Pd, slab cut parallel to the (111) plane, about 11 Å thick, with Ni for the outermost Pd by GGA-PBEsol => average nearest-neighbor distance 2.572 Å, out-of-plane distance between the outermost atoms 8.449 Å, first-neighbor distance from a substitutional site to the film's host atoms 2.529 Å
CrO2, slab cut parallel to the (001) plane, about 7 Å thick, with S for the outermost O by GGA-PBEsol => average nearest-neighbor distance 1.876 Å, out-of-plane distance between the outermost atoms 7.410 Å, first-neighbor distance from a substitutional site to the film's host atoms 2.046 Å
Ni2AuAlSb2(11-20) slab in R3m, rhombohedral, 6.2 Å film by GGA-PBEsol => average nearest-neighbor distance 2.495 Å, z_max − z_min of the slab's atomic positions 4.407 Å, minimum atomic pair distance r_min 2.377 Å
aurostibite (AuSb2), (001) facet, 13.6 Å film by GGA-PBE => average nearest-neighbor distance 2.767 Å, z_max − z_min of the slab's atomic positions 11.63 Å, minimum atomic pair distance r_min 2.741 Å
Ta2WS6 in Cm, monoclinic, two-dimensional (2D) nanosheet, 2 layers by PBE+D3(BJ) => average nearest-neighbor distance 2.430 Å, out-of-plane distance between the outermost atoms 9.085 Å, average interlayer distance d 5.952 Å
SnGe2Si3P6, two-dimensional (2D) nanosheet by GGA-PBEsol => average nearest-neighbor distance 2.310 Å, out-of-plane distance between the outermost atoms 4.957 Å, cell length a 7.198 Å, lattice parameter b 10.71 Å, average bond length from Ge to its 4 closest atoms 2.366 Å, average bond length from Sn to its 4 closest atoms 2.514 Å
CdHg4S5 in R3m, (11-20) surface, 6.2 Å film by GGA-PBEsol => average nearest-neighbor distance 2.479 Å, z_max − z_min of the slab's atomic positions 4.468 Å, minimum atomic pair distance r_min 2.448 Å
InAlPAs(010) slab in Cc, monoclinic, 4.1 Å film by GGA-PBEsol => average nearest-neighbor distance 2.391 Å, z_max − z_min of the slab's atomic positions 2.887 Å, minimum atomic pair distance r_min 2.300 Å
HfTe2 in P-3m1, trigonal, two-dimensional (2D) nanosheet, 3 layers by PBE+D3(BJ) => average nearest-neighbor distance 2.872 Å, out-of-plane distance between the outermost atoms 16.81 Å, average interlayer distance d 6.602 Å
BiCuSeO(100) slab in P4/nmm, tetragonal, 4.0 Å film by GGA-PBE => average nearest-neighbor distance 2.248 Å, z_max − z_min of the slab's atomic positions 2.177 Å, minimum atomic pair distance r_min 2.124 Å
InGaS3(11-20) slab in R3c, rhombohedral, 6.4 Å film by GGA-PBE => average nearest-neighbor distance 2.355 Å, z_max − z_min of the slab's atomic positions 5.806 Å, minimum atomic pair distance r_min 2.245 Å
zincblende ZnTe(110) slab, 6.6 Å film by GGA-PBE => average nearest-neighbor distance 2.628 Å, z_max − z_min of the slab's atomic positions 4.705 Å, minimum atomic pair distance r_min 2.614 Å
NiClI in R3m, rhombohedral, two-dimensional (2D) nanosheet, 2 layers by PBE+D3(BJ) => average nearest-neighbor distance 2.534 Å, out-of-plane distance between the outermost atoms 8.920 Å, average interlayer distance d 6.091 Å
gamma-CuI in F-43m, (110) surface, 19.0 Å film by r²SCAN => average nearest-neighbor distance 2.576 Å, z_max − z_min of the slab's atomic positions 17.34 Å, minimum atomic pair distance r_min 2.526 Å
Zn5S3Se2(11-20) slab in R3m, rhombohedral, 5.8 Å film by GGA-PBEsol => average nearest-neighbor distance 2.292 Å, z_max − z_min of the slab's atomic positions 4.289 Å, minimum atomic pair distance r_min 2.238 Å
6R-PbI2, two-dimensional (2D) nanosheet, 2 layers by PBE+D3(BJ) => average nearest-neighbor distance 3.240 Å, out-of-plane distance between the outermost atoms 10.88 Å, average interlayer distance d 7.082 Å
MoCoSi(110) slab in F-43m, cubic, 7.8 Å film by GGA-PBE => average nearest-neighbor distance 2.320 Å, z_max − z_min of the slab's atomic positions 6.097 Å, minimum atomic pair distance r_min 2.261 Å
Hg3Li(0001) slab in P6_3/mmc, hexagonal, 7.2 Å film by GGA-PBE => average nearest-neighbor distance 3.125 Å, z_max − z_min of the slab's atomic positions 5.302 Å, minimum atomic pair distance r_min 2.962 Å
In2CS(11-20) slab in R3m, rhombohedral, 11.5 Å film by GGA-PBE => average nearest-neighbor distance 2.272 Å, z_max − z_min of the slab's atomic positions 10.05 Å, minimum atomic pair distance r_min 2.123 Å
YIrCoSi2(100) slab in I-4m2, tetragonal, 7.9 Å film by GGA-PBE => average nearest-neighbor distance 2.446 Å, z_max − z_min of the slab's atomic positions 6.253 Å, minimum atomic pair distance r_min 2.279 Å
beta1-NiZn(110) slab, 3.8 Å film by GGA-PBE => average nearest-neighbor distance 2.450 Å, z_max − z_min of the slab's atomic positions 2.270 Å, minimum atomic pair distance r_min 2.414 Å
Ga2AlPAs2(100) slab in I-4m2, tetragonal, 7.9 Å film by GGA-PBEsol => average nearest-neighbor distance 2.389 Å, z_max − z_min of the slab's atomic positions 6.523 Å, minimum atomic pair distance r_min 2.324 Å
Bi2Sb2TeSe5, two-dimensional (2D) nanosheet by GGA-PBE => average nearest-neighbor distance 2.833 Å, out-of-plane distance between the outermost atoms 7.260 Å, cell length a 4.157 Å, lattice parameter b 7.237 Å, average bond length from Te to its 3 closest atoms 3.148 Å, average bond length from Se to its 3 closest atoms 2.893 Å
GaAlN2 in P3m1, (11-20) surface, 7.8 Å film by LDA => average nearest-neighbor distance 1.850 Å, z_max − z_min of the slab's atomic positions 6.358 Å, minimum atomic pair distance r_min 1.770 Å